Simulation summary

Si: the Si(001) surface with 3 N and 2 H added, structure c21138
functional: PBEsol
energy relative to the starting structure: -2.85 eV

HfO2: polar orthorhombic HfO2 with 1 O and 2 Ti added, and 2 Hf removed, in charge state −2, structure 7c2b70
functional: PBEsol
energy relative to the starting structure: -0.14 eV

GaN: GaN with 1 C, 1 Si and 2 H added, and 1 Ga removed, in charge state +2, structure a86342
functional: PBEsol
energy relative to the starting structure: -0.04 eV

MgO: MgO with 2 B, 1 C and 1 O added, and 2 Mg removed, in charge state +1, structure 2100f3
functional: r²SCAN
energy relative to the starting structure: -3.63 eV

Ru: the Ru(0001) surface with 2 Cl and 1 Cu added, and 1 Ru removed, structure 3ee14e
functional: r²SCAN
energy relative to the starting structure: -0.36 eV